## TiHfGe [No. 139], (001)-oriented surface, 14.7 Å thick
WC results
work function: 3.06 eV

## TlBr [No. 194], (10-10)-oriented surface, 11.6 Å thick
PET-OMAD-S (machine-learned potential) results
surface energy: 0.12 J/m2

## Ba2RuO2Se2 [C2/m], As substituting for Se, 12.5% As
r2SCAN+rVV10 results
remark: doubtful: the cells may differ in a second way, such as a distortion that only some of them made, so their differences needn't come from the stated change
calculated widest gap near the Fermi level: 0.403 eV
calculated gap between filled and empty levels: 0.403 eV

## Cu$_2$SrB$_2$O$_6$ [No. 140], Ge$_\text{B}$, 1 out of 8
HSE06 results
remark: not the ground state
calculated widest gap near the Fermi level: 2.030 eV
calculated gap between filled and empty levels: 2.030 eV
largest spin moment on one atom: 0.780 μB

## BiRhSe [No. 198], (001)-oriented surface, 12.6 Å thick
vdW-DF-cx results
remark: doubtful: it includes the strain energy of another functional's geometry
surface energy: 1.08 J/m2

## BaGeP$_2$ [No. 122], (110)-oriented surface, 5.1 Å thick
HSE06+BSE results
binding energy of the lowest direct exciton: 0.908 eV
energy of the lowest bright exciton: 1.231 eV

## BiFr$_3$ [No. 225]
BEEF-vdW results
remark: doubtful
density of states within about 0.2 eV of the Fermi level: 0.401 states/eV per atom

## Sc$_6$As$_2$P$_3$S [No. 2]
r2SCAN+rVV10 results
density of states within about 0.4 eV of the Fermi level: 0.197 states/eV per atom

## ZnPd$_2$Mg [No. 123], (110)-oriented surface, 4.2 Å thick
r2SCAN results
remark: doubtful
density of states within about 0.2 eV of the Fermi level: 0.481 states/eV per atom

## Rh2AsSb [P21/c], (001) surface, 14.4 Å film
r2SCAN results
density of states within about 0.2 eV of the Fermi level: 0.610 states/eV per atom

## Sr5Ga2Sn [Fmmm], neutral Sn vacancy, 32-atom cell, from the pure elements
r2SCAN-L results
remark: doubtful: it includes the strain energy of another functional's geometry
defect formation energy: 2.53 eV

## TiW5AlCu [Pmm2]
SevenNet-0 (machine-learned potential) results
volume: 15.2 Å³/atom

## Co$_2$Rb$_5$O$_4$ [No. 2], Ni$_\text{Co}$ (3-fold site), 1 out of 8
r2SCAN+rVV10 results
remark: doubtful: it includes the strain energy of another functional's geometry
substitution energy: 0.29 eV

## V$_2$Ta$_2$Si$_4$As$_3$P [No. 107]
r2SCAN results
volume: 14.9 Å³/atom

## Al$_2$MgTe$_4$ [No. 40]
HSE06 results
mean electron mass: 0.21 m_e

## Pb$_2$NaLiBrCl$_5$ [No. 1]
rev-vdW-DF2 results
remark: doubtful: it includes the strain energy of another functional's geometry
energy of mixing from LiNaPb2Cl6 and LiNaPb2Br6 in the R3 structure: 0.993 meV/atom

## Zr$_8$C$_3$N$_4$ [No. 12], C$_\text{N}^{0}$ (site 2 of 3), 30-atom supercell, referenced to the pure elements
HSE06 results
remark: doubtful: it includes the strain energy of another functional's geometry
defect formation energy: 1.32 eV

## FeRaTeO$_6$ [No. 149]
r2SCAN results
largest spin moment on one atom: 1.733 μB

## orthorhombic LaTiO3 [Pnma], Mn substituting for Ti, 1 in 8
vdW-DF-C09 results
remark: doubtful: the cells may be in different spin or electronic states, so their differences needn't come from the stated change
density of states within about 0.4 eV of the Fermi level: 0.431 states/eV per atom

## HfZr2Au2NiAl3 [Amm2]
MGGAC results
density of states within about 0.4 eV of the Fermi level: 0.426 states/eV per atom

## SnV$_8$, (101) thin film, ~12 Å slab cut parallel to {310} of the cubic parent structure, with Pb occupying the outermost Sn sites
PBEsol results
mean distance to the nearest neighbour: 2.426 Å
height between the outermost atoms: 9.980 Å
distance from a replaced site to the nearest atom of the rest of the film: 2.782 Å

## Ce3AlC [R-3m], Pb substituting for Al, 1 in 7
PET-OMat-S (machine-learned potential) results
substitution energy: -0.80 eV

## Au$_2$ScMgSi$_2$ [No. 38], Al$_\text{Si}$, 1 out of 8
r2SCAN results
lattice constant a: 6.860 Å
lattice constant b: 4.217 Å
lattice constant c: 7.301 Å
mean distance from the doped site to its 7 nearest neighbours: 2.737 Å
change in volume per atom: 0.653 %

## MoTaN$_2$ [No. 187], (11-20)-oriented surface, 5.7 Å thick
PBEsol results
surface energy: 2.68 J/m2